First-principles data

| Compound | Symmetry | System | Method | Ionization energy [eV] |
|---|---|---|---|---|
| Si(CN₂)₂ (silicon dicarbodiimide) | Pn-3m | (111) surface plane | r2SCAN meta-GGA | 4.7 |
| Li2PbGeS4 | I-42m | (101) surface | r2SCAN+rVV10 | 5.4 |
| double perovskite strontium nickel molybdate | I4/m | (100) surface plane | r2SCAN+U+rVV10 | 5.9 |
| Ba₃Y₄O₉ | R32 | (01-12) surface plane | r2SCAN+rVV10 | 4.2 |